Relaxed structures from a DFT study of interstitial O near the interface of amorphous SiO2 on amorphous InGaZnO4

They can include metastable forms and reference structures, such as a clean host or a free molecule. Learned potentials proposed many of the starting structures, and made any amorphous part.

A periodic cell (Ga20In20O151Si35Zn20, charge +1, net moment 1 μB), relaxed in r2SCAN:
246
Lattice="11 0 0 0 11 0 0 0 26.3236" pbc="T T T"
Si 9.321 10.101 0.083
O 4.732 10.306 0.089
O 7.627 9.998 0.162
O 9.783 0.569 0.418
O 6.732 1.915 0.444
Zn 0.466 5.806 0.543
O 1.553 7.498 0.507
Zn 8.847 2.157 0.601
O 4.641 3.773 0.576
Ga 6.278 0.176 0.718
O 2.135 2.539 0.709
O 2.07 10.446 0.805
In 5.416 5.823 0.913
O 9.566 6.043 0.983
O 6.681 7.476 1.137
O 10.006 9.062 1.154
Zn 3.007 3.916 1.943
In 8.664 7.584 1.919
Ga 0.902 8.775 1.87
In 1.868 1.049 2.17
O 9.055 3.264 2.156
O 1.075 4.788 2.183
O 6.035 10.841 2.485
Zn 4.577 9.453 2.639
O 4.3 5.469 2.661
Ga 10.68 3.688 2.844
O 2.665 8.515 2.817
O 10.922 7.546 3.086
O 0.696 10.31 3.142
O 5.995 2.929 3.152
O 0.474 2.107 3.348
O 3.482 10.984 3.319
O 3.161 2.566 3.387
Zn 7.849 2.582 3.459
Zn 3.657 7.055 3.696
O 8.152 8.607 3.668
Ga 5.562 4.596 3.776
Zn 7.401 10.361 3.826
O 7.02 5.724 3.905
Zn 0.797 5.977 3.858
In 5.007 1.29 3.974
Ga 2.222 9.897 4.132
O 8.537 0.908 4.207
O 5.102 8.313 4.203
O 10.293 4.653 4.44
In 10.617 0.678 4.629
Zn 6.812 7.502 4.815
In 9.95 8.255 4.801
O 2.393 6.264 4.925
Ga 2.489 2.273 5.092
O 6.167 10.992 5.255
O 1.706 0.621 5.41
O 4.763 4.7 5.428
In 8.361 5.03 5.413
O 7.273 3.236 5.556
O 2.612 9.112 5.711
O 10.379 9.963 5.795
O 4.181 1.936 5.896
O 8.589 7.044 5.9
Zn 5.018 9.44 5.886
O 1.754 3.685 6.011
O 0.2 7.126 6.14
Zn 10.826 3.754 6.208
Ga 3.084 4.997 6.215
In 7.9 1.302 6.313
O 10.094 1.948 6.273
Ga 1.931 7.59 6.471
Ga 5.586 3.592 6.728
O 6.158 8.027 6.838
O 9.485 4.85 7.307
In 1.982 10.594 7.262
O 3.111 6.476 7.397
Ga 9.975 6.727 7.496
O 4.215 10.235 7.518
Ga 4.497 1.059 7.625
O 6.114 1.936 7.575
O 6.555 4.976 7.646
O 7.971 10.621 7.629
O 3.882 4.008 7.728
Zn 9.899 10.009 7.675
Zn 5.271 6.546 7.881
Ga 7.457 8.822 7.885
O 1.633 8.698 8.21
Zn 10.436 1.822 8.269
O 9.192 8.233 8.295
O 2.788 1.361 8.388
O 8.518 2.289 8.385
O 0.293 0.088 8.453
Ga 7.888 4.066 8.625
Ga 2.553 3.177 8.65
O 0.694 3.344 8.808
O 0.331 6.279 8.816
Ga 6.929 1.391 9.276
In 2.257 7.028 9.399
O 4.42 7.6 9.361
O 5.122 0.7 9.631
Ga 10.747 4.738 9.596
O 6.808 8.927 9.628
In 4.79 9.628 9.607
O 8.915 4.952 9.909
Zn 0.923 9.652 9.901
O 6.744 3.197 9.988
O 3.364 3.196 10.418
O 2.886 10.129 10.623
O 7.76 0.559 10.721
In 3.205 1.158 10.813
O 10.317 10.183 10.843
O 6.163 5.766 10.852
O 3.241 5.869 10.877
In 8.345 9.505 10.894
Zn 5.202 3.924 11.06
Ga 4.774 6.892 11.086
O 1.403 8.082 11.175
O 9.846 2.448 11.337
O 0.44 4.994 11.315
Ga 7.927 5.69 11.343
Zn 2.256 4.334 11.551
Ga 10.594 0.806 11.693
In 7.836 2.433 11.718
O 8.892 7.225 11.701
O 1.311 1.456 11.817
O 4.769 8.54 11.976
In 0.004 6.96 12.2
O 5.791 2.298 12.284
Zn 10.431 3.853 12.598
O 7.935 4.37 12.645
In 2.733 9.24 12.633
O 3.628 0.933 12.944
O 7.615 9.385 12.865
O 4.866 4.768 13.152
O 9.873 0.077 13.346
O 3.195 6.566 13.384
Si 5.107 1.379 13.477
O 2.369 3.908 13.459
Ga 5.769 9.089 13.503
O 5.956 0.003 13.638
O 2.065 7.227 13.626
Zn 8.541 7.852 13.622
O 10.452 8.433 13.645
O 10.337 5.551 13.653
Zn 7.901 0.113 13.829
O 1.334 10.351 13.771
In 1.813 1.727 13.897
Si 3.509 4.92 13.986
O 8.145 2.071 14.117
O 10.825 2.618 14.069
Si 10.801 9.941 14.103
In 6.512 3.785 14.216
O 6.576 7.6 14.37
O 4.061 9.194 14.456
O 5.145 2.317 14.765
Si 9.494 2.518 14.977
Si 9.821 5.461 15.175
O 8.676 6.639 15.371
O 9.108 4.027 15.466
O 3.508 5.305 15.53
O 6.459 5.179 15.644
Si 7.01 6.653 15.63
O 10.344 10.042 15.665
O 2.193 1.882 15.864
Si 4.047 9.587 16.051
O 9.739 1.547 16.235
O 0.067 5.633 16.157
O 5.384 10.47 16.278
O 7.896 10.745 16.4
O 2.73 10.39 16.499
Si 9.496 10.998 16.65
O 6.662 7.36 17.033
O 4.208 8.307 17.013
Si 2.471 0.899 17.088
Si 3.624 4.955 17.111
Si 6.512 0.08 17.233
O 4.426 3.587 17.184
O 6.306 1.671 17.437
O 2.104 4.872 17.677
Si 0.594 5.456 17.664
Si 5.26 7.416 17.861
O 3.767 1.26 18.02
Si 4.955 2.356 18.044
O 4.491 6.007 17.983
O 1.219 0.895 18.11
O 9.892 10.725 18.177
O 0.575 6.956 18.275
O 10.585 4.5 18.498
O 6.518 10.41 18.702
Si 10.922 0.67 19.021
O 10.083 2.027 19.288
O 5.713 8.004 19.308
O 5.336 2.899 19.525
O 2.603 8.076 19.577
Si 1.159 7.351 19.715
Si 10.335 3.536 19.776
Si 5.878 9.527 19.891
O 4.353 9.916 20.3
O 3.117 3.96 20.422
O 0.334 10.992 20.414
O 0.169 8.365 20.491
O 1.353 5.993 20.556
O 0.648 3.488 20.704
Si 4.686 3.765 20.715
O 9.091 4.066 20.689
Si 3.341 8.781 20.845
O 5.279 5.271 20.874
Si 1.779 4.543 21.095
O 6.725 9.715 21.244
Si 0.626 9.693 21.316
O 4.061 7.601 21.707
O 2.195 9.532 21.703
O 4.892 2.973 22.105
Si 5.035 6.356 22.054
Si 8.797 3.939 22.277
O 6.496 6.934 22.384
O 7.495 3.029 22.536
O 1.945 4.707 22.686
O 10.828 9.817 22.692
O 6.066 0.798 22.85
O 8.911 8.023 22.837
Si 6.748 10.332 22.764
Si 6.084 2.393 23.023
O 10.134 3.388 22.998
O 8.545 5.392 23.01
O 8.328 10.587 23.072
Si 7.86 6.865 23.206
O 4.399 5.551 23.338
Si 9.438 9.466 23.392
O 6.082 9.342 23.831
Si 2.941 5.056 23.894
O 5.77 2.828 24.553
Si 10.562 3.43 24.565
O 2.38 6.344 24.722
O 0.74 2.349 24.795
O 2.982 3.696 24.787
O 7.576 6.911 24.814
O 9.697 9.432 24.978
O 2.989 0.928 25.132
O 10.904 4.926 25.148
O 2.831 9.094 25.072
O 9.132 3.171 25.328
Si 2.242 2.376 25.416
In 8.709 5.268 25.635
In 6.21 8.452 25.636
Si 2.759 7.582 25.702
Si 3.139 10.48 25.899
Si 5.946 3.216 26.111
O 4.314 7.302 26.19
O 6.874 4.559 26.305

A periodic cell (Ga20In20O151Si35Zn20, charge +1, net moment 1 μB), relaxed in HSE06:
246
Lattice="11 0 0 0 11 0 0 0 26.3236" pbc="T T T"
O 4.745 10.33 0.032
Si 9.324 10.085 0.059
O 7.634 9.989 0.165
O 9.795 0.551 0.357
O 6.744 1.913 0.464
Zn 8.872 2.142 0.54
Zn 0.456 5.823 0.535
O 1.563 7.509 0.509
O 4.656 3.768 0.564
Ga 6.275 0.17 0.7
O 2.133 2.522 0.691
O 2.113 10.457 0.799
In 5.412 5.816 0.906
O 9.557 6.06 0.976
O 6.696 7.45 1.096
O 10.011 9.062 1.14
Zn 3.005 3.903 1.924
In 8.659 7.606 1.887
Ga 0.907 8.769 1.881
O 9.088 3.233 2.112
In 1.873 1.039 2.158
O 1.069 4.782 2.17
O 6.008 10.839 2.462
O 4.304 5.466 2.65
Zn 4.551 9.465 2.661
Ga 10.693 3.671 2.828
O 2.657 8.52 2.83
O 10.93 7.546 3.086
O 0.7 10.319 3.115
O 5.989 2.92 3.185
O 0.479 2.092 3.346
O 3.462 10.986 3.345
O 3.146 2.554 3.362
Zn 7.843 2.559 3.37
O 8.154 8.623 3.627
Zn 3.649 7.054 3.706
Ga 5.543 4.589 3.783
Zn 7.387 10.375 3.8
O 6.998 5.711 3.877
Zn 0.799 5.967 3.854
In 4.979 1.293 3.974
Ga 2.193 9.9 4.143
O 8.525 0.926 4.189
O 5.097 8.315 4.203
O 10.283 4.634 4.415
In 10.596 0.681 4.62
Zn 6.811 7.505 4.777
In 9.935 8.235 4.781
O 2.385 6.272 4.938
Ga 2.444 2.27 5.059
O 6.156 0.016 5.228
In 8.371 5.04 5.343
O 1.665 0.621 5.416
O 4.741 4.699 5.431
O 7.258 3.282 5.602
O 2.585 9.115 5.717
O 10.392 9.945 5.733
O 8.562 7.041 5.832
O 4.118 1.919 5.859
O 1.725 3.704 5.946
Zn 5.022 9.466 5.881
O 0.186 7.122 6.14
Zn 10.807 3.743 6.204
Ga 3.06 4.99 6.223
In 7.867 1.328 6.283
O 10.054 1.942 6.271
Ga 1.916 7.593 6.489
Ga 5.595 3.655 6.747
O 6.146 8.063 6.836
O 9.438 4.871 7.262
In 1.96 10.597 7.262
O 3.105 6.475 7.413
O 6.062 1.959 7.543
Ga 9.987 6.712 7.502
O 4.189 10.288 7.498
O 7.995 10.618 7.527
Ga 4.423 1.12 7.582
Zn 9.897 9.992 7.605
O 3.838 3.978 7.715
O 6.511 5.026 7.688
Zn 5.233 6.614 7.877
Ga 7.457 8.851 7.858
O 9.175 8.218 8.243
O 1.623 8.698 8.2
Zn 10.397 1.816 8.266
O 0.262 0.074 8.437
O 2.745 1.384 8.404
O 8.471 2.335 8.394
Ga 7.914 4.131 8.558
Ga 2.531 3.201 8.714
O 0.665 3.353 8.787
O 0.351 6.263 8.814
Ga 6.83 1.479 9.244
In 2.256 7.063 9.431
O 4.41 7.67 9.377
O 5.074 0.76 9.626
O 6.789 9.01 9.59
In 4.762 9.695 9.555
Ga 10.798 4.742 9.651
O 8.945 4.977 9.87
Zn 0.868 9.661 9.903
O 6.683 3.274 9.973
O 3.308 3.244 10.468
O 7.712 0.63 10.644
O 2.899 10.143 10.609
In 3.165 1.185 10.797
O 10.234 10.199 10.838
O 3.297 5.946 10.902
O 6.201 5.875 10.874
In 8.266 9.592 10.893
Zn 5.162 4.056 11.037
Ga 4.805 6.993 11.107
O 1.349 8.126 11.149
Ga 7.978 5.791 11.262
O 9.909 2.433 11.367
O 0.469 4.991 11.359
In 7.903 2.508 11.543
Ga 10.577 0.769 11.722
O 8.895 7.316 11.699
Zn 2.353 4.522 11.779
O 1.312 1.288 11.853
O 4.815 8.606 12.032
In 0.022 6.982 12.253
O 5.999 2.344 12.444
O 8.076 4.408 12.498
Zn 10.446 3.865 12.648
In 2.735 9.223 12.586
O 3.72 0.917 12.866
O 7.538 9.554 12.87
O 4.878 4.708 13.067
O 9.888 0.094 13.405
O 2.545 3.543 13.443
O 1.827 6.416 13.437
Si 5.108 1.455 13.481
O 2.758 7.29 13.615
Zn 8.506 7.969 13.593
Ga 5.762 9.197 13.581
O 10.254 5.567 13.67
O 10.412 8.458 13.684
O 1.345 10.303 13.816
Zn 7.92 0.238 13.889
In 1.769 1.572 13.911
O 5.967 0.19 13.969
In 6.742 3.9 14.023
O 10.848 2.63 14.13
O 8.165 2.187 14.213
Si 3.891 4.048 14.181
Si 10.802 9.941 14.158
O 6.656 7.705 14.404
O 4.105 9.32 14.499
O 4.797 2.659 14.604
Si 9.535 2.571 15.064
Si 9.842 5.516 15.214
O 3.614 5.01 15.441
O 8.705 6.68 15.436
O 6.504 5.202 15.496
O 9.168 4.075 15.563
Si 7.052 6.679 15.618
O 10.371 10.064 15.719
O 2.278 1.753 15.857
Si 4.057 9.55 16.111
O 0.111 5.704 16.153
O 9.756 1.559 16.291
O 5.394 10.389 16.448
O 7.921 10.75 16.452
O 2.737 10.306 16.618
Si 9.516 0.01 16.702
O 6.668 7.297 17.045
O 4.197 8.2 16.963
Si 2.491 0.834 17.141
Si 3.657 4.875 17.059
Si 6.552 0.041 17.318
O 4.438 3.508 17.269
O 6.295 1.627 17.481
O 2.134 4.87 17.615
Si 0.637 5.473 17.648
Si 5.256 7.359 17.843
O 4.519 5.936 17.926
O 1.219 0.897 18.13
O 3.766 1.203 18.097
Si 4.956 2.29 18.135
O 9.904 10.728 18.225
O 0.623 6.957 18.288
O 10.63 4.508 18.478
O 6.621 10.395 18.788
Si 10.937 0.676 19.057
O 10.111 2.039 19.3
O 5.698 7.988 19.277
O 5.351 2.837 19.603
O 2.636 8.097 19.58
Si 1.205 7.357 19.722
Si 10.353 3.556 19.759
Si 5.912 9.484 19.912
O 4.399 9.908 20.317
O 0.351 10.999 20.448
O 3.122 3.915 20.462
O 0.212 8.366 20.498
O 1.422 6.003 20.556
O 0.647 3.521 20.707
O 9.096 4.073 20.657
Si 4.688 3.735 20.761
O 5.266 5.248 20.889
Si 3.371 8.787 20.852
Si 1.795 4.547 21.108
O 6.746 9.642 21.272
Si 0.658 9.69 21.33
O 4.076 7.597 21.707
O 2.228 9.544 21.707
Si 5.034 6.345 22.059
O 4.901 2.963 22.156
Si 8.803 3.936 22.244
O 6.495 6.917 22.382
O 7.51 3.017 22.509
O 1.94 4.721 22.697
O 10.859 9.783 22.707
O 6.106 0.78 22.833
O 8.918 8.007 22.811
Si 6.782 10.312 22.764
Si 6.117 2.372 23.028
O 10.138 3.394 22.971
O 8.547 5.385 22.963
O 8.362 10.571 23.051
Si 7.871 6.849 23.182
O 4.392 5.555 23.344
Si 9.455 9.438 23.378
O 6.121 9.341 23.845
Si 2.939 5.059 23.902
Si 10.558 3.455 24.536
O 5.826 2.796 24.563
O 2.387 6.342 24.739
O 0.732 2.376 24.781
O 2.982 3.695 24.785
O 7.596 6.89 24.788
O 9.681 9.388 24.966
O 2.968 0.927 25.098
O 10.885 4.945 25.131
O 2.836 9.094 25.066
O 9.129 3.193 25.294
Si 2.233 2.374 25.399
In 8.707 5.272 25.64
In 6.231 8.433 25.623
Si 2.767 7.59 25.706
Si 3.15 10.489 25.874
Si 5.967 3.209 26.115
O 4.321 7.305 26.191
O 6.88 4.558 26.312

A periodic cell (Ga20In20O151Si35Zn20, charge +1, net moment 1 μB), relaxed in HSE06:
246
Lattice="11 0 0 0 11 0 0 0 26.3236" pbc="T T T"
O 4.75 10.32 0.037
Si 9.328 10.086 0.053
O 7.636 9.985 0.155
O 9.791 0.552 0.361
O 6.745 1.909 0.46
Zn 0.461 5.819 0.534
O 1.57 7.502 0.502
Zn 8.867 2.142 0.561
O 4.662 3.765 0.571
Ga 6.282 0.166 0.698
O 2.148 2.514 0.698
O 2.111 10.447 0.797
In 5.42 5.812 0.902
O 9.56 6.057 0.971
O 6.7 7.45 1.094
O 10.018 9.06 1.13
Zn 3.014 3.898 1.929
In 8.665 7.607 1.877
Ga 0.919 8.77 1.868
O 9.085 3.234 2.13
In 1.883 1.034 2.161
O 1.076 4.777 2.166
O 6.023 10.835 2.461
O 4.314 5.463 2.648
Zn 4.569 9.458 2.653
Ga 10.7 3.668 2.827
O 2.674 8.514 2.818
O 10.944 7.547 3.075
O 0.712 10.312 3.115
O 5.995 2.913 3.183
O 0.484 2.087 3.339
O 3.476 10.982 3.334
O 3.156 2.552 3.372
Zn 7.851 2.562 3.403
O 8.166 8.62 3.62
Zn 3.661 7.051 3.7
Ga 5.552 4.584 3.778
Zn 0.809 5.968 3.846
Zn 7.399 10.372 3.802
O 7.008 5.705 3.875
In 4.991 1.286 3.976
Ga 2.212 9.89 4.13
O 8.538 0.917 4.2
O 5.111 8.308 4.197
O 10.298 4.635 4.413
In 10.613 0.677 4.619
Zn 6.825 7.501 4.77
In 9.949 8.236 4.771
O 2.398 6.263 4.93
Ga 2.465 2.267 5.071
O 6.165 0.006 5.23
In 8.381 5.038 5.34
O 1.684 0.619 5.412
O 4.756 4.69 5.428
O 7.279 3.27 5.587
O 2.611 9.109 5.703
O 10.403 9.942 5.731
O 8.576 7.041 5.825
O 4.139 1.913 5.87
Zn 5.03 9.456 5.878
O 1.743 3.695 5.967
O 0.199 7.122 6.125
Zn 10.82 3.745 6.194
Ga 3.076 4.991 6.219
In 7.891 1.323 6.291
O 10.079 1.941 6.271
Ga 1.93 7.592 6.48
Ga 5.61 3.644 6.743
O 6.162 8.059 6.835
O 9.45 4.865 7.252
In 1.981 10.592 7.251
O 3.122 6.476 7.403
O 6.086 1.956 7.547
Ga 10.001 6.708 7.489
O 4.202 10.278 7.501
O 8.009 10.617 7.54
Ga 4.453 1.107 7.593
Zn 9.913 9.989 7.602
O 3.861 3.985 7.715
O 6.534 5.015 7.677
Zn 5.251 6.603 7.868
Ga 7.47 8.847 7.86
O 9.19 8.213 8.237
O 1.638 8.696 8.176
Zn 10.426 1.821 8.264
O 0.284 0.073 8.426
O 2.767 1.382 8.408
O 8.496 2.325 8.388
Ga 7.941 4.125 8.552
Ga 2.55 3.202 8.7
O 0.689 3.351 8.812
O 0.374 6.246 8.782
Ga 6.861 1.471 9.25
In 2.262 7.063 9.418
O 4.427 7.648 9.373
O 5.098 0.747 9.62
O 6.802 9.006 9.594
In 4.771 9.678 9.558
Ga 10.819 4.752 9.662
O 8.965 4.984 9.862
Zn 0.868 9.661 9.883
O 6.72 3.268 9.971
O 3.345 3.244 10.454
O 2.916 10.131 10.62
O 7.729 0.636 10.667
In 3.168 1.175 10.775
O 10.243 10.226 10.818
O 6.213 5.853 10.87
O 3.265 5.979 10.946
In 8.287 9.59 10.89
Zn 5.198 4.023 11.042
Ga 4.812 6.964 11.102
O 1.327 8.121 11.085
Ga 7.997 5.8 11.249
O 9.923 2.472 11.343
O 0.498 5.027 11.369
In 7.921 2.517 11.564
Ga 10.583 0.8 11.693
Zn 2.371 4.483 11.732
O 8.909 7.32 11.698
O 1.314 1.344 11.817
O 4.79 8.563 12.043
In 0.074 7.014 12.297
O 5.987 2.376 12.423
O 8.11 4.434 12.51
Zn 10.465 3.891 12.64
In 2.726 9.18 12.595
O 7.509 9.551 12.849
O 3.705 0.969 12.853
O 4.886 4.741 13.07
O 9.866 0.132 13.368
Si 5.099 1.484 13.464
O 2.529 3.611 13.451
O 1.987 7.347 13.503
Zn 8.484 7.972 13.575
Ga 5.743 9.195 13.569
O 10.368 5.594 13.691
O 10.361 8.509 13.653
Zn 7.896 0.231 13.848
O 1.321 10.345 13.766
O 5.939 0.2 13.935
In 1.77 1.594 13.883
In 6.753 3.929 14.021
O 10.84 2.636 14.115
Si 10.783 9.982 14.125
O 8.147 2.181 14.156
Si 3.896 4.078 14.179
O 6.636 7.713 14.402
O 4.071 9.27 14.469
O 4.796 2.684 14.591
O 1.932 7.345 14.809
Si 9.509 2.57 15.021
Si 9.841 5.517 15.202
O 3.614 5.036 15.441
O 8.695 6.68 15.388
O 9.111 4.084 15.47
O 6.485 5.215 15.502
Si 7.044 6.69 15.611
O 10.359 10.111 15.687
O 2.28 1.749 15.828
Si 4.019 9.516 16.086
O 0.049 5.635 16.211
O 9.697 1.585 16.274
O 5.362 10.369 16.396
O 7.891 10.742 16.423
O 2.711 10.293 16.591
Si 9.482 0.027 16.677
O 6.674 7.307 17.042
O 4.192 8.189 16.968
Si 2.471 0.823 17.111
Si 3.65 4.879 17.059
Si 6.512 0.022 17.279
O 4.414 3.5 17.254
O 6.26 1.609 17.446
O 2.132 4.873 17.621
Si 0.623 5.444 17.683
Si 5.259 7.353 17.84
O 4.532 5.924 17.925
O 1.187 0.897 18.084
O 3.739 1.189 18.079
Si 4.93 2.276 18.114
O 9.872 10.731 18.198
O 0.594 6.932 18.309
O 10.643 4.466 18.523
O 6.576 10.38 18.753
Si 10.925 0.652 19.035
O 10.099 2.005 19.328
O 5.696 7.972 19.279
O 5.335 2.818 19.583
O 2.619 8.058 19.593
Si 1.185 7.323 19.74
Si 10.356 3.516 19.797
Si 5.894 9.476 19.898
O 4.378 9.884 20.309
O 0.373 10.952 20.402
O 3.119 3.902 20.455
O 0.197 8.329 20.524
O 1.396 5.963 20.565
O 0.652 3.469 20.744
Si 4.685 3.717 20.749
O 9.098 4.049 20.682
O 5.27 5.228 20.881
Si 3.362 8.758 20.856
Si 1.793 4.514 21.119
Si 0.655 9.667 21.325
O 6.734 9.651 21.253
O 4.08 7.574 21.708
O 2.221 9.513 21.715
O 4.899 2.947 22.144
Si 5.043 6.324 22.054
Si 8.803 3.92 22.268
O 6.506 6.897 22.37
O 7.505 3.009 22.53
O 1.954 4.698 22.704
O 10.847 9.801 22.692
O 6.094 0.769 22.836
O 8.923 8.001 22.809
Si 6.77 10.303 22.753
Si 6.107 2.36 23.031
O 10.136 3.375 22.991
O 8.555 5.375 22.983
O 8.349 10.562 23.042
Si 7.876 6.843 23.182
O 4.407 5.536 23.343
Si 9.45 9.439 23.37
O 6.113 9.322 23.829
Si 2.954 5.046 23.905
O 5.806 2.784 24.564
Si 10.566 3.445 24.552
O 2.4 6.335 24.732
O 0.741 2.368 24.795
O 2.993 3.687 24.795
O 7.597 6.892 24.787
O 9.686 9.396 24.957
O 2.976 0.919 25.102
O 10.895 4.939 25.133
O 2.842 9.087 25.063
O 9.139 3.19 25.315
Si 2.243 2.366 25.407
In 8.711 5.27 25.634
In 6.231 8.431 25.617
Si 2.775 7.582 25.7
Si 3.154 10.48 25.876
Si 5.966 3.204 26.113
O 4.328 7.299 26.186
O 6.879 4.555 26.295

A periodic cell (Ga20In20O151Si35Zn20), relaxed in HSE06:
246
Lattice="11 0 0 0 11 0 0 0 26.3236" pbc="T T T"
O 4.766 10.334 -0.001
O 7.626 9.979 0.149
Si 9.316 10.073 0.07
O 9.773 0.549 0.332
O 6.725 1.905 0.369
O 4.653 3.778 0.534
O 1.552 7.511 0.518
Zn 8.855 2.142 0.551
Zn 0.448 5.804 0.568
Ga 6.283 0.174 0.688
O 2.185 2.521 0.709
O 2.147 10.484 0.802
In 5.403 5.814 0.874
O 9.543 6.05 0.969
O 6.669 7.46 1.106
O 9.991 9.066 1.173
In 8.646 7.587 1.884
Ga 0.922 8.731 1.918
Zn 3 3.893 1.968
O 9.067 3.174 2.149
In 1.935 1.031 2.189
O 1.045 4.73 2.167
O 6.071 10.783 2.447
O 4.338 5.422 2.636
Zn 4.638 9.398 2.703
O 2.723 8.491 2.814
Ga 10.681 3.601 2.852
O 6.003 2.837 3.104
O 10.945 7.51 3.084
O 0.775 10.27 3.125
O 0.481 2.02 3.318
O 3.542 10.953 3.332
O 3.168 2.542 3.433
Zn 7.891 2.46 3.464
Ga 5.57 4.504 3.732
Zn 3.676 7.014 3.69
O 8.161 8.505 3.669
Zn 7.425 10.268 3.809
Zn 0.75 5.905 3.868
In 5.075 1.215 3.977
O 7.034 5.578 3.976
Ga 2.279 9.862 4.146
O 8.62 0.748 4.195
O 5.151 8.219 4.234
O 10.309 4.537 4.459
In 10.689 0.584 4.626
O 2.405 6.15 4.831
Zn 6.838 7.369 4.848
In 9.941 8.156 4.806
Ga 2.61 2.212 5.168
O 6.177 10.88 5.224
O 1.808 0.566 5.406
O 7.364 2.953 5.399
O 4.786 4.552 5.414
In 8.315 4.894 5.54
O 2.682 9.033 5.696
O 10.584 9.823 5.747
O 4.331 1.927 5.924
O 8.607 6.941 5.886
Zn 5.063 9.354 5.949
Ga 3.125 5.012 6.127
O 0.224 7.005 6.089
O 1.892 3.587 6.185
Zn 10.907 3.648 6.184
In 8.001 1.128 6.321
O 10.182 1.835 6.27
Ga 5.772 3.363 6.534
Ga 1.893 7.586 6.512
O 6.154 7.911 6.937
O 6.91 4.65 7.31
O 9.62 4.731 7.29
O 3.079 6.435 7.334
In 2.049 10.518 7.265
O 8.139 10.396 7.445
Ga 10.041 6.601 7.488
O 6.199 1.783 7.597
Zn 10.036 9.799 7.629
O 4.244 10.176 7.575
Ga 4.551 0.982 7.725
O 3.944 3.96 7.81
Ga 7.504 8.709 7.926
Zn 5.041 6.687 8.013
O 2.79 1.352 8.219
O 1.603 8.63 8.151
Zn 10.477 1.679 8.286
O 9.232 8.077 8.285
O 8.581 2.114 8.394
O 0.356 10.968 8.442
Ga 2.429 3.078 8.643
Ga 8.05 3.926 8.565
O 4.612 4.857 8.703
O 0.407 6.17 8.776
O 0.617 3.256 8.878
Ga 6.939 1.394 9.365
In 2.206 7.068 9.466
O 4.298 7.681 9.55
O 6.85 9.048 9.633
O 5.082 0.722 9.683
Ga 10.757 4.722 9.664
In 4.783 9.637 9.785
O 6.85 3.196 9.934
O 8.915 4.965 9.865
Zn 0.918 9.755 10.037
O 3.243 3.131 10.367
Zn 5.159 4.012 10.412
O 6.115 5.839 10.769
O 2.861 10.188 10.751
O 7.669 0.637 10.869
O 3.122 5.875 10.883
O 10.268 10.387 10.85
In 3.159 1.175 11.039
In 8.354 9.599 10.95
O 1.292 8.132 11.159
Ga 7.893 5.791 11.251
O 9.748 2.519 11.445
O 0.412 5.007 11.369
Ga 4.661 6.773 11.367
Zn 2.261 4.335 11.586
O 8.876 7.285 11.691
Ga 10.568 0.921 11.852
In 7.737 2.565 11.851
O 1.272 1.616 11.981
O 4.725 8.542 12.079
O 5.646 2.59 12.246
In 0.134 6.936 12.402
Zn 10.404 3.904 12.648
O 7.718 4.557 12.636
In 2.663 8.942 12.762
O 7.55 9.496 12.873
O 3.583 1.236 13.104
O 4.529 5.73 13.168
O 9.919 0.078 13.427
Si 5.111 1.633 13.501
O 2.387 4.219 13.522
O 2.146 6.917 13.48
Ga 5.736 9.241 13.545
O 5.908 0.216 13.593
Zn 8.476 7.894 13.578
O 10.201 5.565 13.704
O 10.359 8.424 13.702
Zn 7.897 0.197 13.798
O 1.349 10.162 13.785
In 6.017 4.339 13.912
In 1.855 2.127 14.006
Si 3.073 5.659 13.957
O 8.2 2.092 14.051
O 10.812 2.731 14.153
Si 10.814 9.906 14.16
O 6.636 7.809 14.47
O 4.076 9.268 14.526
O 5.213 2.632 14.73
Si 9.439 2.572 15.004
Si 9.738 5.484 15.245
O 3.367 5.689 15.546
O 8.649 6.685 15.486
O 9.061 4.052 15.562
O 6.356 5.363 15.588
Si 7.002 6.789 15.69
O 10.34 10.05 15.72
O 2.105 2.029 15.972
Si 4.055 9.726 16.093
O 9.718 1.574 16.239
O 0.03 5.693 16.17
O 5.381 10.632 16.273
O 2.744 10.54 16.53
O 7.886 10.804 16.491
Si 9.494 0.035 16.673
Si 2.462 1.027 17.146
O 4.382 3.773 17.074
Si 3.572 5.148 17.053
O 6.655 7.445 17.117
O 4.229 8.491 17.104
Si 6.497 0.22 17.258
O 6.298 1.816 17.407
O 2.082 4.966 17.685
Si 0.572 5.534 17.666
Si 4.949 2.559 17.945
Si 5.245 7.533 17.908
O 3.777 1.45 18.012
O 4.437 6.146 17.997
O 1.262 0.952 18.224
O 9.921 10.782 18.198
O 0.559 7.027 18.299
O 10.573 4.577 18.509
O 6.435 10.563 18.734
Si 10.921 0.729 19.058
O 10.081 2.089 19.295
O 5.343 3.119 19.418
O 5.699 8.115 19.357
O 2.592 8.152 19.617
Si 1.155 7.413 19.733
Si 10.331 3.599 19.767
Si 5.848 9.641 19.915
O 4.331 10.005 20.365
O 0.278 0.052 20.47
O 3.108 4.002 20.459
O 0.163 8.419 20.515
O 1.363 6.057 20.571
O 0.64 3.554 20.698
Si 4.691 3.862 20.674
O 9.092 4.121 20.688
O 5.233 5.378 20.865
Si 3.323 8.859 20.883
Si 1.77 4.6 21.101
O 6.729 9.805 21.248
Si 0.604 9.747 21.343
O 2.171 9.607 21.732
O 4.04 7.686 21.755
O 4.972 3.013 22.015
Si 4.999 6.426 22.069
Si 8.816 3.967 22.271
O 6.47 6.964 22.409
O 7.546 3.022 22.527
O 1.911 4.755 22.695
O 10.815 9.832 22.726
O 8.892 8.037 22.81
Si 6.751 10.371 22.781
O 6.073 0.835 22.881
Si 6.111 2.432 22.989
O 10.156 3.434 22.991
O 8.526 5.41 23.001
O 8.328 10.6 23.111
Si 7.848 6.883 23.199
O 4.363 5.589 23.33
Si 9.424 9.46 23.402
O 6.086 9.361 23.825
Si 2.916 5.087 23.896
O 5.777 2.904 24.5
Si 10.571 3.467 24.559
O 2.366 6.367 24.737
O 0.739 2.386 24.818
O 2.966 3.72 24.775
O 7.581 6.926 24.805
O 9.68 9.36 24.984
O 2.985 0.947 25.089
O 10.895 4.959 25.145
O 2.824 9.11 25.07
O 9.14 3.202 25.309
Si 2.251 2.39 25.415
In 8.705 5.285 25.62
In 6.203 8.462 25.621
Si 2.751 7.606 25.709
Si 3.163 10.508 25.87
Si 5.956 3.227 26.07
O 4.307 7.314 26.183
O 6.883 4.564 26.293
